Simulation summary

With r²SCANh, we obtain for trilead bis(orthophosphate) in C2/c, No. 15 a calculated VBM–CBM gap of 4.60 eV.
Calculations on hafnium(IV) carbonate in P-1, No. 2 with r²SCAN+rVV10 yield a heat of formation of -2.16 eV per atom.
With DFT-r2SCAN, we obtain for Y2Ge2VN5 in P21 (no spin) a volumetric mass density of 5.14 g/cm3 and an E_coh per atom of 5.48 eV per atom.
Calculations on InZnGeN3 in Pna21, No. 33 with DFT-r2SCAN yield a heat of formation of -0.22 eV per atom.
Calculations on LaIrAs in I41md with revTPSS yield a total magnetic moment per atom of 0.00 μB/atom.
Calculations on NiFeNbAs in Cmcm, No. 63 with r²SCAN+rVV10 yield a heat of formation of -0.45 eV per atom.
Calculations on CuFeCa2As2 in P-6m2, No. 187 with DFT-r2SCAN yield a total magnetic moment per atom of 0.00 μB/atom.
With DFT-HSE06, we obtain for Cu2CdSiSeS3 in Cm a calculated VBM–CBM gap of 2.09 eV.